ZrPdGe (space group P2_1/m), (010) facet, film thickness 7.9 Å; r2SCAN meta-GGA; average DOS within approximately ±0.2 eV of the Fermi level 0.551 states/eV per atom
IrPdSi2 (space group Pmc21), (010) surface, 6.1 Å film; MVS; average DOS within approximately ±0.2 eV of the Fermi level 0.211 states/eV per atom